[a collision-limit estimate on CCSD(T)//PBE0-D3(BJ)] gas-phase reaction GeMe3(NiPr2) → GeMe3 + NiPr2 (remark: not checked against measurements): upper-limit estimate of log10(k∞ / s⁻¹) at T = 200 °C = -14.1, upper-limit estimate of log10(k∞ / s⁻¹) at T = 300 °C = -8.2, upper-limit estimate of log10(k∞ / s⁻¹) at T = 400 °C = -4.0
[a mean-field microkinetic model on optB88-vdW//rev-vdW-DF2 (worse than guessing on published processes)] thermal ALD of Ru on Ru(0001) from RuF5, then HCHO, doses: 10 Pa for 2 s then 100 Pa for 10 s, with 5 s purges (remark: this model missed its lab check; self-limited growth; the outcome rests on a by-product's vapour pressure, which is very unsure): net areal density of Ru atoms added per cycle at 200 °C = 1.5 atoms/nm²
[rev-vdW-DF2] amorphous SiO2 surface model (OH coverage = 4.1 nm⁻²), band of the Si-O stretch of OH bonded to Si (the 2nd highest in wavenumber of 3 such; one mode per cell) at the reacting site after the step O-SiHCl2* + H2O → O-SiHCl(OH)* + HCl (earlier: SiHCl3 binds at O-H and loses Cl as HCl), 1.5 nm² cell (remark: such values missed their lab check in r2SCAN+rVV10; one small patch, and a learned potential made the glass; the product may have lower forms): harmonic frequency ω = 959 cm⁻¹
[rev-vdW-DF2] the reaction SiHF* → SiF* + H* on Ni/Si-terminated NiSi(111) (remark: this method missed its lab check; the surface itself rearranges): activation barrier relative to the adsorbed reactant = 0.40 eV
[DFT-r2SCAN] the Σ57 (445)[1-10] symmetric tilt grain boundary in CsCl-type IrAl: distance from the center of the largest interstitial hole to the nearest nucleus = 2.17 angstrom
[HSE06 on r2SCAN geometries] amorphous InGaZnO4 (cooled at 3 K/ps), O atom (bonded to 1 In, 1 Ga and 2 Zn; 3.06 Å from the defect) at interstitial H (charge +1; as a hydroxyl; nearest metals Ga at 2.5 Å, Zn at 2.7 Å, Zn at 2.7 Å, In at 2.8 Å and Zn at 2.8 Å) (remark: such values missed their lab check; a learned potential made the glass): ¹⁷O quadrupolar coupling constant C_Q = -2.95 MHz
[PBEsol on rescaled r2SCAN geometries] Cu (space group Fm-3m), Si-P pair (Si on Cu's site and P on Cu's site), 108-site supercell, 2.89 Å apart, on lattice sites 2.53 Å apart, sharing 4 host neighbours (remark: the same calculation in r2SCAN missed its lab check on indium's pairs in Cu and Ag): binding energy (positive for attraction) = -0.207 eV
[HSE06 on r2SCAN geometries] GaN (gallium(III) nitride) (space group P63mc, #186), Sn replacing N at the I2 fault, (0001) plane,, charge -1 (remark: not checked against measurements): dopant segregation energy at the site closest to the fault plane, taken from the side of the polar fault with the lower dopant energy, negative values meaning segregation is favored = -0.083 eV
[optB88-vdW//r2SCAN+rVV10] amorphous Si3N4 surface with 4.3 NH2 nm⁻² and 4.3 NH nm⁻², tricarbonyl(2,3-dimethylbutadiene)ruthenium adsorbed on a full inhibitor layer of butanal (bound by butanal → C4H8O*; 0.9 per nm²), 1.16 nm² cell (remark: not checked against measurements; one patch of a glass that a learned potential made; the slab has a lower form): molecular adsorption energy (negative if bound) = -0.98 eV
[DFT-r2SCAN] H interstitial in amorphous In-Ga-O (In:Ga = 3:1), 180-atom sample no. 8 (remark: a learned potential made the glass; the activation energy is too high, to judge by measurements): long-range migration barrier from the lowest-energy site, charge state +1 = 1.46 eV
[harmonic transition-state theory on r2SCAN+rVV10//rev-vdW-DF2] the reaction C2H5* → CH3* + CH2* on Si-terminated MnP-type RhSi(011) (axes b < a < c) (remark: the same calculation in rev-vdW-DF2 missed its lab check on barriers): log10 k_fwd (s⁻¹) at 200 °C = -11.3, log10 k_fwd (s⁻¹) at 300 °C = -7.1, log10 k_fwd (s⁻¹) at 400 °C = -4.1, log₁₀(k_−1/s⁻¹), reverse step, per site with θ = 1 for each reacting adsorbate, T = 300 °C = -5.7
[r2SCAN+rVV10] AlN (wurtzite), Ca content 8.33% and Ti content 8.33% of cation sites, (0001) film at -3% biaxial strain, one quasi-random Al40Ca4Ti4N48 cell, single domain (remark: this method missed its lab check): effective d33 of a film clamped by its substrate, along the film normal = 2.80 pm/V
[scalar-relativistic r2SCAN] isolated neutral Ne–Ga atom pair, lowest electronic state found, classical scattering by the repulsive part of the potential, Ne striking Ga at rest, by laboratory energy (remark: not checked against measurements): nuclear stopping power per unit atomic number density at 129 eV = 121 eV Å², nuclear stopping power per unit atomic number density at 387 eV = 214 eV Å², nuclear stopping power per unit atomic number density at 1289 eV = 334 eV Å², nuclear stopping power per unit atomic number density at 3868 eV = 457 eV Å²
[harmonic transition-state theory on optB88-vdW//rev-vdW-DF2] the reaction SiH2Cl2* → SiH2Cl* + Cl* on Si-terminated NbSi2(10-12) precovered with 5.2 I per nm², 1.53 nm² cell (remark: the same calculation in rev-vdW-DF2 missed its lab check on clean surfaces' barriers; the surface itself rearranges): log10 k_fwd (s⁻¹) at 200 °C = -1.1, log10 k_fwd (s⁻¹) at 300 °C = 1.1, log10 k_fwd (s⁻¹) at 400 °C = 2.6, log₁₀(k_−1/s⁻¹), reverse step, per site with θ = 1 for each reacting adsorbate, T = 300 °C = -3.7, common logarithm of the reaction probability per surface collision from the gas phase at 300 °C, layer blocking not included = -9.5
[rev-vdW-DF2] SiBrCl3(ads) on Mo5Si3(110) with Si termination: ZPE change on adsorption = 0.02 eV, net Bader charge of the adsorbate = -0.05 e, work function change upon adsorption at one adsorbate per 1.01 nm² = -0.13 eV, maximum harmonic vibrational wavenumber of the adsorbate = 587 cm⁻¹
[ωB97M-V//ωB97X-D3(BJ)] dissociative electron capture by Ga(SiH3)3 in the gas phase giving Ga(SiH3)2 + SiH3⁻ (remark: not checked against measurements): reaction threshold energy from thermochemistry at 0 K = 1.39 eV
[RPBE on rescaled rev-vdW-DF2 geometries] Al-terminated θ-CuAl2(001) with one Cu atom 3.5 Å below the surface replaced by In (remark: the same calculation in rev-vdW-DF2 missed its lab check on pure metals): substitution energy of In for Cu (In referenced to gas-phase InH3 minus 3/2 H2, Cu to solid Cu) = 0.23 eV
[LAK on r2SCAN geometries] amorphous In-Ga-Zn oxide (In:Ga:Zn = 1:1:2), O atom (bonded to 1 In and 3 Zn; 2.06 Å from the defect) at an O vacancy (charge +2; the missing O was bonded to 2 In and 2 Zn; nearest metals Zn at 1.7 Å, In at 2.6 Å, Ga at 3.0 Å, Zn at 3.1 Å and Zn at 3.2 Å) (remark: such values missed their lab check; a learned potential made the glass; includes a lasting rearrangement of the glass): ¹⁷O quadrupolar coupling constant C_Q = 4.00 MHz
[DFT-HSE06] near-interfacial V_O defect containing 2 added H atoms, a-Al2O3 on a-InGa3Zn2O8, 0.7 Å into the amorphous Al2O3 from interface 1 (remark: one site in one model): net magnetic moment (spin only) in charge state +1 = 1 Bohr magnetons, peak single-atom spin from Hirshfeld population analysis, on H, in the +1 charge state = 0.27 Bohr magnetons
[optB88-vdW//rev-vdW-DF2] adlayer of atomic Si on Si-terminated hexagonal MoSi2(10-11), 1.07 nm² cell (remark: not checked against measurements; at best metastable in rev-vdW-DF2): average formation energy per adsorbate with respect to SiH4 and H2 gases, 16.9 adsorbates/nm² = 0.10 eV
[RPBE] a 2-atom Sb cluster on W(110), lowest form found, unreacted with the surface (remark: the same calculation in r2SCAN+rVV10 missed its lab check): energy released per atom when isolated adatoms aggregate into the cluster (positive if exothermic) = -0.11 eV, ΔE for detaching one adatom to infinite separation on the surface = -0.22 eV, per-atom atomization energy of the supported cluster, to free atoms and the bare surface = 4.06 eV
[DFT-r2SCAN] TiSi (titanium monosilicide) (space group Pnma, #62), B_Si center (remark: not checked against measurements): relative formation energy of B (most stable site = 0) under extreme Ti-rich conditions, at which a native defect forms at no energy cost = 0.00 eV, relative formation energy of B (most stable site = 0) under extreme Si-rich conditions, at which a native defect forms at no energy cost = 0.93 eV, formation energy relative to the most stable B site, at the midpoint of the chemical potential range = 0.00 eV
[RPBE ΔSCF on r2SCAN+rVV10 geometries] bare (110) face of RuAl, O atom (bonded to Al and 2 Ru of the surface) of reacted RuO4 (split into O2Ru (on Al and Ru) and 2 × O (on Al and Ru)), coverage 1.00 per nm² (remark: not checked against measurements; other products may be lower): O 1s core-electron binding energy shift (ΔCEBE) relative to O bound to Ru in an isolated RuO4 molecule once the adsorbate-free substrate's work function is added = -4.67 eV
[r2SCAN+rVV10//rev-vdW-DF2] reaction Rh(C2H4)2(acac)(g) + 47/2 H2O2(g) → Rh(s) + 9 CO2(g) + 31 H2O(g), acac: acetylacetonate (remark: this method missed its lab check, putting depositions too far uphill): electronic contribution to the reaction energy = -75.53 eV, free energy of reaction, ΔGr, at 200 °C and a partial pressure of 1 bar for each gas = -86.03 eV, free energy of reaction, ΔGr, at 300 °C and a partial pressure of 1 bar for each gas = -88.10 eV, free energy of reaction, ΔGr, at 400 °C and a partial pressure of 1 bar for each gas = -90.11 eV